Mn5As4 (No. 36) was studied in r2SCAN, where its magnetisation equals 0.28 T and its spin polarisation at Fermi level equals 7 %.
NpKRb2Cl6 (No. 14) was studied in r2SCAN+U, where its magnetisation equals 0.14 T.
Mn5WP6O24 (No. 1) was studied in r2SCAN+U, where its magnetisation equals 0.077 T.
Ruddlesden-Popper CoSr2O4 was studied in r2SCAN+U, where its magnetisation equals 0.38 T and its spin polarisation at Fermi level equals 100 %.
Within r2SCAN, CoMnAs2 (No. 58) is found to have a magnetisation of 0.81 T and a spin polarisation at Fermi level of 45 %.
Within r2SCAN, RhCd6O8 (No. 225) is found to have a magnetisation of 0.058 T and a spin polarisation at Fermi level of -95 %.
Within r2SCAN+U+rVV10, NiK4Br6 (No. 167) is found to have a magnetisation of 0.069 T.
Within r2SCAN, IrO5P (No. 15) is found to have a magnetisation of 0.16 T and a spin polarisation at Fermi level of -49 %.
NbFr2I2Br4 (No. 139) was studied in r2SCAN+rVV10, where its magnetisation equals 0.034 T.
Mg2MnRh9 (P4/mmm) was studied in r2SCAN, where its magnetisation equals 0.22 T and its spin polarisation at Fermi level equals 28 %.
K3LaCe2S6 (C2/m) was studied in r2SCAN+rVV10, where its magnetisation equals 0.069 T.
Within r2SCAN, double perovskite IrGdSr2O6 is found to have a magnetisation of 0.42 T and a spin polarisation at Fermi level of 100 %.
Within r2SCAN, ScNiRu2C (P4/mmm) is found to have a magnetisation of 0.19 T and a spin polarisation at Fermi level of -57 %.
HfPuBa2O6 (No. 148) was studied in r2SCAN+U, where its magnetisation equals 0.30 T.
Pd6FeSc (No. 123) was studied in r2SCAN, where its magnetisation equals 0.43 T and its spin polarisation at Fermi level equals -17 %.
Within r2SCAN, TaNi6Zn (P4/mmm) is found to have a magnetisation of 0.069 T and a spin polarisation at Fermi level of -78 %.
AlCr2W (No. 225) was studied in r2SCAN, where its magnetisation equals 0.64 T and its spin polarisation at Fermi level equals -99 %.
NpNaRbCl5 (No. 15) was studied in r2SCAN+U, where its magnetisation equals 0.17 T.
Within r2SCAN, ZnLiF4 (No. 14) is found to have a magnetisation of 0.18 T.
V2P5O16 (No. 13) was studied in r2SCAN+U, where its magnetisation equals 0.11 T and its spin polarisation at Fermi level equals 100 %.
CoCrAs2 (No. 31) was studied in r2SCAN, where its magnetisation equals 0.65 T and its spin polarisation at Fermi level equals 42 %.
MgV2O2F6 (P1) was studied in r2SCAN+U, where its magnetisation equals 0.16 T.
Within r2SCAN, Pt4Ni5 (No. 139) is found to have a magnetisation of 0.57 T and a spin polarisation at Fermi level of -65 %.
Within r2SCAN, GaMnTi (No. 194) is found to have a magnetisation of 0.54 T and a spin polarisation at Fermi level of 5 %.
Within r2SCAN+rVV10, Ba6PSe4 (Cmcm) is found to have a magnetisation of 0.027 T and a spin polarisation at Fermi level of 39 %.
K6O3F (No. 11) was studied in r2SCAN, where its magnetisation equals 0.054 T and its spin polarisation at Fermi level equals -100 %.
Within r2SCAN, LaY3Ga2 (Pmc21) is found to have a magnetisation of 0.14 T and a spin polarisation at Fermi level of 94 %.
PuCe2K3Te6 (No. 12) was studied in r2SCAN+rVV10, where its magnetisation equals 0.18 T.
Within r2SCAN+rVV10, MnYbFrSe3 (No. 63) is found to have a magnetisation of 0.25 T and a spin polarisation at Fermi level of 100 %.
Within r2SCAN+U, RbNiCr2O8 (P-3) is found to have a magnetisation of 0.067 T.
VNaFr2F6 (No. 12) was studied in r2SCAN+U, where its magnetisation equals 0.13 T.
Co4Y3Ca9O24 (No. 1) was studied in r2SCAN+U, where its magnetisation equals 0.21 T.